TiN in Fm-3m, under a constant hydrostatic pressure of 4 GPa, in shear on (110) along [1-10], other stresses relaxed, stress and strain counted from the hydrostatic state; r2SCAN; enthalpy per atom relative to the unsheared state at a shear strain of 1.4% 1.5 meV per atom; enthalpy per atom relative to the unsheared state at a shear strain of 3.5% 9.3 meV per atom; enthalpy per atom relative to the unsheared state at a shear strain of 7% 36.2 meV per atom; enthalpy per atom relative to the unsheared state at a shear strain of 10.5% 79.1 meV per atom
silicon in Fd-3m, no. 227, relaxed shear on the (111) plane in the [11-2] direction at a fixed hydrostatic pressure of −2 GPa, stress and strain measured from equilibrium at that pressure; r2SCAN; enthalpy per atom relative to the unsheared state at a shear strain of 21% 136.4 meV per atom; enthalpy per atom relative to the unsheared state at a shear strain of 24.5% 176.5 meV per atom; enthalpy per atom relative to the unsheared state at a shear strain of 28% 218.7 meV per atom; enthalpy per atom relative to the unsheared state at a shear strain of 31.5% 262.9 meV per atom; enthalpy per atom relative to the unsheared state at a shear strain of 35% 307.9 meV per atom; enthalpy per atom relative to the unsheared state at a shear strain of 38.5% 352.4 meV per atom